Calculated properties

According to r²SCAN+D3(BJ)-ATM, Lu2O5Zr(110) surface [Cmcm] (slab thickness = 7.6 Å) has an ionization energy of 5.79 eV.